Calculated properties

| crystal | case | theory | remark | highest occupied level of the slab (before the step, relative to vacuum) [eV] | lowest unoccupied level of the slab (before the step, relative to vacuum) [eV] | change in the cell's outward dipole (at the transition state, from the surface before the step) [e Å] |
|---|---|---|---|---|---|---|
| non-crystalline SiO2 bearing 4.1 surface OH groups per nm² | reaction O-H* + O-Al(OH)2* → (O)2Al(OH)* + H2O (condensation; following O-H* + AlMe3 → O-AlMe2* + CH4 and then O-AlMe2* + H2O → O-AlMe(OH)* + CH4 and then O-AlMe(OH)* + H2O → O-Al(OH)2* + CH4; the grafted Al is bonded to one O and one OH of the surface), 1.45 nm² cell | r2SCAN+rVV10 | one patch of a glass that a learned potential made | -7.86 | -2.13 | 0.43 |